Simulation summary

With PET-MAD-S 1.6 (machine-learned potential), we obtain for cubic perovskite BaMoO3 (+3.6% biaxial strain parallel to (001), zero out-of-plane strain) (remark: without LO-TO splitting) a top optical phonon of 473 cm⁻¹.
Calculations on Ti3VCr2N6 [C2/m] with DFT (LDA) (remark: doubtful) yield a net moment of 0.19 μB per atom.
With PET-MAD-S 1.6 (machine-learned potential), we obtain for stannite Cu2CdSnS4 a volume of 21.2 Å³ per atom.
Calculations on HfCu3S4 [P-43m, #215] with MACE-MPA-0 (machine-learned potential) yield a volume of 20.9 Å³ per atom.
With MS1, we obtain for TaNb2Mo3 [Amm2, #38] a density of states within about 0.2 eV of the Fermi level of 0.633 states/eV per atom.
With WC, we obtain for LiYAl4 [P-3m1, #164] (remark: doubtful: it includes the strain energy of another functional's geometry) an energy of formation of -0.30 eV per atom.
Calculations on W2Ge3 [I4/mmm] with PET-OMat-S (machine-learned potential) yield a bulk modulus of 174 GPa.
With DFT-PBEsol, we obtain for rock salt SnAs (under 1 GPa) a volume of 23.0 Å³ per atom.
With DFT-r2SCAN, we obtain for L12 Fe3Ga [Pm-3m, #221] (+2% (001) biaxial strain) a lowest optical phonon at the zone centre (negative if imaginary) of 188.9 cm⁻¹.
Calculations on TiRe2Mo [Fm-3m] with PET-OMat-S (machine-learned potential) yield an energy of formation of -0.30 eV per atom.
Calculations on Pb3MoO6 [R-3, #148] with PET-OMat-S (machine-learned potential) yield an elastic constant C44 of 18.39 GPa, a Poisson's ratio (Hill average) of 0.395, a longitudinal speed of sound in a polycrystal of 3.563 km/s, a transverse speed of sound in a polycrystal of 1.482 km/s and an elastic Debye temperature of 194.3 K.
With DFT-HSE06, we obtain for Tl2Au2Se3S [Amm2, #38] (uniaxial strain ε = -1.2% along [010]) an energy relative to the unstrained cell of 0.331 meV/atom and a uniaxial stress, positive in tension of -0.317 GPa.
Calculations on HgZn4Te5 [P3m1, #156] with DFT-PBEsol yield an elastic Debye temperature of 197.2 K.
With EAM (force field), we obtain for Co2Ni3Ag [P4/mmm] a bulk modulus of 139 GPa.
With optB86b-vdW, we obtain for Sr3CoO6 [C2/m, #12] a net moment of 0.30 μB per atom.
Calculations on SrHg2Ge2 [I4/mmm] with PET-OMAD-S (machine-learned potential) (remark: without LO-TO splitting) yield a top optical phonon of 138 cm⁻¹.
With DFT-HSE06, we obtain for LaZn3Al [I4mm] an energy of formation of -0.41 eV per atom.
Calculations on Cu2ZnSnSeTe3 [Cm, #8] (+3% (001) biaxial strain) with DFT-HSE06 (remark: doubtful) yield a calculated smallest direct gap of 0.438 eV.
With DFT-PBEsol, we obtain for Ti2TaCu3 [P2/m, #10] a longitudinal speed of sound in a polycrystal of 4.790 km/s, a transverse speed of sound in a polycrystal of 2.160 km/s and an elastic Debye temperature of 301.1 K.
With MS2, we obtain for Na2PbBr4 [Cmmm] (remark: doubtful: it includes the strain energy of another functional's geometry) an energy of formation of -1.40 eV per atom.
Calculations on CsRbNa2Cd2O4 [Cm, #8] with DFT-r2SCAN yield a highest zone-centre vibration of the computed cell of 483.2 cm⁻¹ and an energy of mixing from CsNaCdO2 and RbNaCdO2 in the C2/m structure of 2.419 meV/atom.
With DFT-r2SCAN, we obtain for MnPd2PtO6 [Cmmm, #65] (+1.5% (001) biaxial strain) a net moment of 0.44 μB per atom.
Calculations on ZrVW4 [F-43m] with DFT-r2SCAN yield an electron-phonon coupling constant λ of 0.357 and an electrons' mean free path at 300 K of 8.034 nm.
With SOGGA11, we obtain for ZrSiC2 [P3m1, #156] (under 7.5 GPa) (remark: without LO-TO splitting) a top optical phonon of 814 cm⁻¹.